Simulation summary

We ran r²SCAN with HSE06 band edges on interstitial oxygen (Oᵢ) in K₂Na₄Be₂O₅ (P4₂/mnm, No. 136) (under the most favorable growth conditions for the defect) (remark: further charges may be stable) and found that its formation energy with Fermi level in mid gap is 1.30 eV.
We ran r²SCAN with HSE06 band edges on a lithium antisite on the silicon site (Li_Si) in Rb₂Li₂SiO₄ (P-1, No. 2) (under the most favorable growth conditions for the defect) (remark: further charges may be stable) and found that its formation energy with Fermi level in mid gap is 1.54 eV.
We ran r²SCAN with HSE06 band edges on a chlorine substitutional on sulfur (Cl_S) in Dy₂OS₂ (Pnma, No. 62) (Wyckoff position 4c at (0.32, 0.25, 0.55), growth conditions giving the defect its lowest formation energy) (remark: further charges may be stable) and found that its formation energy with Fermi level in mid gap is -0.53 eV.
We ran r²SCAN with HSE06 band edges on a dysprosium substitutional on zinc (Dy_Zn) in Zn₂Ti₃O₈ (P4₃32, No. 212) (under the most favorable growth conditions for the defect) (remark: further charges may be stable) and found that its formation energy with Fermi level in mid gap is -0.03 eV.
When Ge on Ga's site in Na2Ga2GeO6 (C2/m) (in the growth that favours it most) is calculated with r²SCAN with HSE06 band edges (remark: further charges may be stable), the formation energy with Fermi level in mid gap is -0.45 eV.
We ran r²SCAN with HSE06 band edges on an erbium atom occupying a carbon lattice site in 4H-SiC (P63mc) (2a position (0, 0, 0.19), optimal growth conditions for forming this defect) (remark: further charges may be stable) and found that its formation energy with Fermi level in mid gap is 10.28 eV.
We ran r²SCAN+rVV10 with HSE06 band edges on a lanthanum substitutional on barium (La_Ba) in Li₂Ba₂SbAs (P-6m2, No. 187) (under the most favorable growth conditions for the defect) (remark: further charges may be stable) and found that its formation energy with Fermi level in mid gap is 0.09 eV.
We ran r²SCAN with HSE06 band edges on a fluorine substitutional on sulfur (F_S) in Mg₃SeS₂ (Immm, No. 71) (under the most favorable growth conditions for the defect) (remark: further charges may be stable) and found that its formation energy with Fermi level in mid gap is 0.28 eV.